DFT results

An O atom (neighbours Ga at 1.84 Å (which has 4 O), Zn at 2.02 Å (4 O), In at 2.11 Å (5 O); 3.22 Å from the defect) at an O vacancy (charge +2; the missing O was bonded to 4 Zn; nearest metals Zn at 2.3 Å, Zn at 2.4 Å, Zn at 2.4 Å, Zn at 3.3 Å and Zn at 3.4 Å) in amorphous InGaZnO4 (a-InGaZnO4) was studied in HSE06 on r²SCAN geometries (remark: such values missed their lab check; a learned potential made the glass), where its electric quadrupole coupling constant C_Q of the O-17 nucleus equals 4.17 MHz and its asymmetry η_Q of the quadrupole coupling tensor equals 0.49.
Zr on In's site next to interstitial F in bixbyite In2O3 (Ia-3) (charge +1, spin 1/2, on the In site with 6 O at a mean 2.19 Å, about C1 symmetry, nucleus: O with 2 In at 2.13 to 2.33 Å, 1 Zr at 2.14 Å and 1 F at 2.23 Å, with the most spin) was studied in r²SCAN on HSE06 geometries (remark: a lower, rearranged state exists; in a test radical the isotropic part was over 25% off the all-electron value), where its ¹⁷O isotropic hyperfine coupling constant equals -97.5 MHz and its anisotropic part b of the ¹⁷O hyperfine interaction (A∥ = a_iso + 2b) equals -117 MHz.
A H–Be defect pair (H_i–Be_Ga) in β-Ga2O3 (C2/m) (in its lowest form at each charge) was studied in DFT-r2SCAN (remark: one charge would lose its carrier to a band; not checked against measurements), where its (1+/0) CTL above the VBM equals -0.10 eV, its pressure coefficient of ε(+1/0) − E_V equals -9 meV/GPa and its shift per unit pressure of the (+1/0) trap depth measured from the conduction band edge, E_C − E_T equals 54 meV/GPa.
Within r²SCAN on HSE06 geometries, a substitutional Fe impurity at the La site (Fe_La) in hexagonal La2O3 (charge +3, spin 2, about C1 symmetry, nucleus: Fe with 4 O at 1.70 to 1.73 Å, part of the defect and with the most spin) (remark: transition-metal guests' couplings missed their lab check; this charge is never the stable one; a lower, rearranged state exists; the orbital term is left out, and may be large) is found to have an isotropic component of the ⁵⁷Fe A tensor of -8.87 MHz and an axial component T of the ⁵⁷Fe hyperfine tensor (A∥ = a_iso + 2T) of -1.37 MHz.
adsorbed Al(CH3)3 on RhAl(110) (mixed Al/Rh termination, CH3 precoverage 7.9 nm⁻²) (1.01 nm² cell) was studied in optB88-vdW//rev-vdW-DF2 (remark: the same calculation in rev-vdW-DF2 missed its lab check on clean surfaces; an adsorbed state may be short-lived; it binds differently on the clean surface), where its E_ads − E_ads(clean surface), positive if weaker equals 0.76 eV.
Within PBEsol on HSE06 geometries, a Ti–Sc defect pair (Ti_Hf–Sc_Hf) in orthorhombic hafnium oxide (HfO2) (Pca21) (charge 0, spin 1/2, about C1 symmetry) (remark: a lower, rearranged state exists; the electron may be partly the host's own) is found to have a total hafnium spin population of -0.02 electrons, a total oxygen spin population of 1.05 electrons, a total scandium spin population of -0.01 electrons and a total titanium spin population of -0.03 electrons.
Within DFT-HSE06, a substitutional Ga impurity at the P site (Ga_P) in zinc-blende InP (F-43m) (charge -1, spin 1/2, about C1 symmetry, nucleus: Ga with 4 In at 2.52 to 2.68 Å, part of the defect and with the most spin) (remark: the isotropic part lacks core polarization) is found to have a gallium-69 contact hyperfine constant of -63.1 MHz and a Ga-69 dipolar hyperfine constant A_dip (A∥ = A_iso + 2A_dip) of 84.7 MHz.
The manganese–oxygen pair, where manganese replaces aluminum and oxygen is displaced from the center of a vacant nickel site, in cubic intermetallic NiAl (Pm-3m) (CsCl type structure, 108-site supercell) was studied in RPBE on rescaled r²SCAN geometries (remark: not checked against measurements; may include binding to the vacancy beside O), where its binding energy (most stable structure identified, positive for attraction and negative for repulsion) equals 0.100 eV.
Within rev-vdW-DF2, vanadium on Ti's site in free-standing monolayer TiS3 (remark: a lower bound, as the guest's own compounds aren't counted; not checked against measurements) is found to have an E^f(q = 0) at the Ti-rich limit, V chemical potential set by bulk bcc V of 1.48 eV and an E^f(q = 0) at the S-rich limit, V chemical potential set by bulk bcc V of -2.68 eV.
Within HSE06 on r²SCAN+rVV10 geometries, Ti-doped polar orthorhombic Hf0.25Zr0.75O2 (Pca2₁) with Ti on 6.25% of cation sites (stress-free, one quasi-random Zr23Hf7Ti2O64 cell, uniform polarization reversal with the polar and spacer layers swapping roles) (remark: not checked against measurements; may be too low, as this method's own top may lie elsewhere; another path to the same state is lower) is found to have a polarisation switching barrier of 27.3 meV per formula unit.
H adatom on Al-terminated RuAl(100) at an Al precoverage of 7.4 nm⁻² (1.07 nm² cell) was studied in r²SCAN+rVV10//rev-vdW-DF2 (remark: the same calculation in rev-vdW-DF2 missed its lab check on clean surfaces; the clean surface was searched harder than the layer), where its E_ads − E_ads(clean surface), positive if weaker equals 0.11 eV.
The band of the O-H stretch of weakly hydrogen-bonded OH bonded to Si (one mode per cell) at the reacting site before the step O-SiH3* + H2O → O-SiH2(OH)* + H2 (earlier: SiH3(NiPr2) binds at O-H and loses NiPr2 as HNiPr2) on low-cristobalite SiO2(101) (single-silanol coverage: 4.9 nm⁻²) (1.6 nm² cell) was studied in r²SCAN+rVV10 (remark: such values missed their lab check in r2SCAN+rVV10), where its harmonic vibrational wavenumber ν̃ equals 3764 cm-1 and its harmonic frequency with H replaced by D equals 2742 cm-1.
a single Ag adatom on Pt(111) under 3% of biaxial tension was studied in r²SCAN+rVV10 (remark: this method missed its lab check on metal adatoms; the slab's magnetism may be an artefact), where its adatom binding energy relative to the free atom (negative = bound) equals -3.132 eV.
Within PBEsol on r²SCAN+rVV10 geometries, the 180° domain wall on (010) in polar orthorhombic (Pca21) Hf0.806Ce0.194O2 (with the tetragonal pattern kept and the polar layers in register, one random arrangement of 216 sites) (remark: not checked against measurements; a layer may have turned towards the monoclinic phase; the walls aren't all flat) is found to have a DW energy of 165 mJ/m².
Within LAK on r²SCAN geometries, an In atom (with a share of the trapped electrons; neighbours O at 2.08, 2.22, 2.25 and 2.56 Å; nearest metal Ga at 2.68 Å; 5.34 Å from the defect) at interstitial H (charge -1; as a hydroxyl; nearest metals Ga at 2.6 Å, Ga at 2.6 Å, Ga at 2.8 Å, Ga at 3.4 Å and Zn at 3.4 Å) in amorphous phase of In-Ga-Zn-O with 2:3:1 cation stoichiometry (remark: such values missed their lab check, which had only other elements; a learned potential made the glass; it may ionize in a larger cell; metals trap two of the electrons, and in HSE06 such forms are almost never as stable as charge +1) is found to have a quadrupole coupling constant C_Q of ¹¹⁵In of -336 MHz and an asymmetry η_Q of the quadrupole coupling tensor of 0.57.
Within rev-vdW-DF2//r²SCAN+rVV10, a neutral Sn atom on Ga's site in hydrogen-terminated GaN(000-1) surface (H on three top atoms in four, 1.05 nm² cell) (remark: r2SCAN+rVV10 missed its lab check; the polar slab has an unscreened field) is found to have a total-energy difference E_2nd layer − E_6th layer of -0.03 eV and an energy of the atom in the fourth layer relative to the sixth layer of -0.13 eV.
Within DFT-PBEsol, the band of the umbrella of CH3 bonded to C (mixed with the antisymmetric deformation of CH3 bonded to C; one mode per cell) at the reacting site before the step Et* + H* → C2H6 (earlier: C2H6 dissociates at a bond to H) on pristine Rh(111) slab (1.0 nm² cell) (remark: not checked against measurements) is found to have an infrared band strength per cell for out-of-plane polarisation of 3.8 km/mol.
Within rev-vdW-DF2, Al(CH3)2 on Al/Ir-terminated IrAl(110) with 9.8 preadsorbed F atoms/nm² (1.02 nm² cell) (remark: this method missed its lab check on clean surfaces; the surface itself rearranges; an adsorbed state may be short-lived; the layer has a lower arrangement that the search missed; the search may have missed a lower arrangement of the layer; may include a further rebuilding of the surface) is found to have a formation energy, ΔE_form, using solid Al, CH4 gas and H2 gas as references of -1.51 eV.
Within DFT-HSE06, a Mn–In defect pair (Mn_Ga–In_Ga) in alpha-GaN (charge 0, spin 2, about Cs symmetry, nucleus: Ga with 4 N at 1.94 to 1.95 Å, 3.15 Å from the atom with the most spin, mean of 2 alike) is found to have a C_Q(⁶⁹Ga) of -2.28 MHz, an asymmetry of the EFG tensor of 0.66, a site spin magnetisation (Voronoi-cell integration) of 0.009 electrons, an integrated s spin density inside the atomic PAW sphere of 0.003 electrons, an integrated p spin density inside the atomic PAW sphere of 0.004 electrons and an atomic d spin population ρ_d (PAW sphere) of 0.002 electrons.
Within TASK, the nitrogen vacancy near the interface between hexagonal BN and monolayer WSe2 (1.9 Å into the h-BN from interface 1, at a site bonded to 3 B) (remark: one site in one model; one charge is only metastable; includes a wider rearrangement of the stack; not converged with the cell's size; the same calculation in HSE06 missed its lab check) is found to have a thermodynamic charge transition level ε(+1/0) relative to the valence band maximum of monolayer WSe2 of 1.66 eV.
A vacancy–Ge defect pair (Vac_O–Ge_Al) in sapphire (Al2O3) (net spin 0 μB at charge -1 and 1 μB at charge -2) was studied in DFT-r2SCAN (remark: a lower electronic state was found; such values missed their lab check), where its structural relaxation energy of the q = -1 state from the atomic positions of the q = -2 state equals 1.59 eV and its structural relaxation energy of the q = -2 state from the atomic positions of the q = -1 state equals 2.11 eV.
Within rev-vdW-DF2, IrF2(a) → IrF(a) + F(a) on the Ir(100) facet is found to have a breaking Ir-F bond distance at the TS of 2.03 angstrom, a TS imaginary mode frequency with a frozen slab (absolute value) of 92 cm-1, a transition-state net Bader charge of the adsorbate of -0.38 e and a zero-point energy contribution to the forward activation barrier of -0.01 eV.
Within r²SCAN+rVV10, a shorted FeCAP made of (111)-oriented Pca21 ZrO2 and Ru(0001) electrodes (6 cation planes thick, hcp Ru strained to fit the film, abrupt single-domain model, polarization counted from cubic fluorite, with 1/2 O removed and 1/2 N added for each outermost cation at its top interface, polarized toward the top interface, at the interface that the polarization points away from) (remark: not checked against measurements) is found to have an interlayer spacing between the last cation layer of the film and the first electrode layer of 2.87 angstrom, a buckling of the first electrode layer of 0.14 angstrom, a Bader charge per unit area of the electrode half nearer the interface of 1.23 e/nm², an average Bader charge per O atom in the film's outermost O layer of -1.25 e and a maximum height of the film's O atoms above its outermost cation plane of 0.95 angstrom.
the reaction MoCp2Cl2* + H* → MoCpCl2* + CpH* on Mo(110) was studied in harmonic transition-state theory on r²SCAN+rVV10//rev-vdW-DF2 (remark: the same calculation in rev-vdW-DF2 missed its lab check on barriers; the barrier may be far too high, as the path may not begin at the reactant's lowest pose; only an estimate, as no saddle converged; further bonds break past the saddle), where its log10 of the forward reaction rate per site in s⁻¹ at unit coverages and 200 °C equals 2.2, its log10 of the forward reaction rate per site in s⁻¹ at unit coverages and 300 °C equals 4.1, its log10 of the forward reaction rate per site in s⁻¹ at unit coverages and 400 °C equals 5.4 and its log10 of the reverse rate coefficient in s⁻¹ per surface site at 300 °C, for unit coverages of the reacting species equals -16.1.
An Y–Ca defect pair (Y_Al–Ca_Al) in wurtzite AlN (charge +1, spin 1, about Cs symmetry, nucleus: N with 3 Al at 1.90 to 1.95 Å and 1 Ca at 2.21 Å, with the most spin, mean of 2 alike) was studied in DD-PBE0 on HSE06 geometries, where its a_iso(¹⁴N) equals 11.7 MHz, its ¹⁴N dipolar HFCC A_dip (A∥ = A_iso + 2A_dip) equals 17.8 MHz, its ¹⁴N quadrupole coupling constant e²qQ/h equals 5.11 MHz and its site spin magnetisation (Voronoi-cell integration) equals 0.751 electrons.
Within transition-state theory on RPBE//r²SCAN+rVV10, the etch step (*N)2SiF2 + HCl(g) → (*N)SiClF2 + *NH (HCl breaking the Si-N back bond; once the site has reacted with 1 HF) on β-Si3N4(10-10) with NH2 and NH coverages of 4.5 and 4.5 nm⁻² (1.32 nm² cell) (remark: r2SCAN+rVV10 missed its lab check on barriers; a higher saddle may lie on the way; the saddle covers only a later part of the step) is found to have a log10(r/s⁻¹) for barrier crossing per vacant site from the gas at 1 Torr and 250 °C of -13.3 and a log10(r/s⁻¹) for barrier crossing per vacant site from the gas at 1 Torr and 600 °C of -7.1.
An O atom (bonded to 1 In and 3 Ga; 3.92 Å from the defect) at an O vacancy (charge +2; the missing O was bonded to 1 In and 2 Ga; nearest metals Ga at 1.7 Å, Ga at 2.0 Å, In at 2.5 Å, Ga at 3.0 Å and Ga at 3.0 Å) in amorphous In-Ga mixed oxide with a molar In-to-Ga ratio of 1:2 was studied in DFT-r2SCAN (remark: such values missed their lab check; a learned potential made the glass), where its electric quadrupole coupling constant C_Q of the O-17 nucleus equals -1.78 MHz and its asymmetry η_Q of the quadrupole coupling tensor equals 0.69.
Within r²SCAN+rVV10, 16-formula-unit rock-salt MgO supercell with 2 Ge_Mg and 2 V_Mg (lowest arrangement found, stress-free, space group P4mm) (remark: not checked against measurements) is found to have an effective coordination number (ECoN) of Ge of 5.6, a largest deviation of Ge from its ideal lattice site of 0.03 angstrom and a largest deviation of O from its ideal lattice site of 0.24 angstrom.
The band of the C-C stretch of CH bonded to two C (mixed with the bend of CH bonded to two C and Co; the 4th highest in wavenumber of 4 such; one mode per cell) at the reacting site after the step aniline → NHPh* + H* (aniline dissociates at a bond to H) on bare Co(0001) (0.8 nm² cell) was studied in rev-vdW-DF2 (remark: the product may have lower forms), where its mean length of the bonds involved in the stretch equals 1.437 angstrom.
Within DFT-r2SCAN, a H–vacancy defect pair (H_i–Vac_S) in molybdenite (MoS2) (P63/mmc) (2H polytype, at the measured lattice, charge +1, C3v symmetry) is found to have a mean separation of the defect's hydrogen atom from 3 neighbouring molybdenum atoms of 2.047 angstrom and a total magnetic moment (spin contribution) of 0 Bohr magnetons.
O-vacancy defect near the interface between HfO2 and GaAs(110) (2.0 Å into the amorphous HfO2 from interface 1, the upper (110) face of GaAs against HfO2, at a site bonded to 3 Hf) was studied in DFT-HSE06 (remark: one site in one model; a metastable level; this method missed its lab check; includes rebonding), where its vertical transition level relative to the valence band maximum of GaAs, q = -2 → -1 equals 0.19 eV, its energy gained by relaxing the defect in charge state -1 from the geometry of charge state -2 equals 0.64 eV and its ΔQ between the relaxed geometries of charge states -1 and -2 equals 14.9 amu^½ Å.
Within DFT-r2SCAN, interstitial H in amorphous SnO2 (charge +1, as a hydroxyl whose O is bonded to Sn at 2.12 Å, Sn at 2.32 Å, Sn at 2.43 Å, with the next O 2.31 Å from H) (remark: a learned potential made the glass; this method's wavenumbers just missed their lab check) is found to have an O-H stretching mode frequency (harmonic) of 3576 cm-1, an O–H distance of 0.976 angstrom and a Q_B(H) of 0.61 e.